When AgCu2Sn (space group I-4m2, no. 119) (same cell size and shape as AgCu2Al) is calculated with r²SCAN, the phonon-limited basal-plane resistivity at 300 K is 3.892 uOhm cm, the phonon resistivity ρ_ph parallel to c at T = 300 K is 3.894 uOhm cm, the electron-phonon coupling constant λ is 0.198 and the electronic mean free path at T = 300 K is 26.19 nm.

When Be2Cd3SeS4 (space group Cm) is calculated with r²SCAN, the mean Be-site bond distance (CN = 4) is 2.210 Å.

When Co2AlGe2 (space group P-3m1, no. 164) (ε_biax = -1% in the (0001) plane) is calculated with GGA-PBEsol, the average volume per atom is 13 Å³ per atom.

We ran r²SCAN on RbInSe (space group Cmcm, no. 63) and found that its longest Rb bond length in the first coordination shell is 4.381 Å.

When HfZrSe3Te (space group P3m1) (+1% biaxial strain in the (0001) plane) is calculated with LDA+SOC, the density of electronic states g(E) within roughly 0.2 eV on either side of the Fermi level is 0.203 states/eV per atom.

We ran MACE-MPA-0 (machine-learned potential) on BeHg2ZnTe4 (space group R3m, no. 160) (ε_biax = +1.2% in the (10-10) plane) (remark: without LO-TO splitting) and found that its highest phonon wavenumber at q = 0 (without LO–TO splitting) is 452 cm-1.

We ran GGA-PBEsol on PtRhCu10 (space group C2/m) and found that its density of electronic states g(E) within roughly 0.4 eV on either side of the Fermi level is 0.444 states/eV per atom, its modulus of rigidity (Hill average) is 57.95 GPa, its Hill-averaged Young's modulus is 157.6 GPa, its highest Gamma-point phonon wavenumber of the calculated cell is 266.0 cm-1, its mixing energy relative to RhCu5 and PtCu5 in the Cmmm structure is 1.758 meV per atom and its polycrystalline Poisson's ratio ν (Hill average) is 0.359.

We ran r²SCAN on MgCd2BeSSe3 (space group Pm, no. 6) and found that its m_e* is 0.18 m₀.

When Ag2CdGeTe4 (space group I-4, no. 82) is calculated with PET-MAD-S 1.6 (machine-learned potential), the lowest optical-branch frequency at the BZ center (negative for an imaginary mode) is 24.51 cm-1, the average κ_L at 300 K is 1.235 W/(m·K), the lattice thermal conductivity κ_⊥ (normal to c) at 300 K is 1.225 W/(m·K), the phonon thermal conductivity along the c-axis at 300 K is 1.255 W/(m·K) and the average κ_L at 300 K (isotopically pure) is 1.243 W/(m·K).

When HgCu4 (space group I4/m, no. 87) is calculated with PET-OMAD-S (machine-learned potential), the modulus of rigidity (Hill average) is 34.66 GPa, the Hill-averaged Young's modulus is 95.97 GPa, the single-crystal elastic constant C11 is 179.7 GPa, the single-crystal elastic constant C12 is 104.4 GPa, the single-crystal elastic constant C13 is 130.0 GPa and the single-crystal elastic constant C33 is 158.3 GPa.

When LaCoAl6 (space group P4/mmm, no. 123) is calculated with LDA, the formation energy is -0.4 eV/atom.

When WPt2 (space group Immm, no. 71) (pressure: 4 GPa) is calculated with AM05, the density of electronic states g(E) within roughly 0.2 eV on either side of the Fermi level is 0.536 states/eV per atom and the ⟨v_F⟩ is 5.818 10⁵ m/s.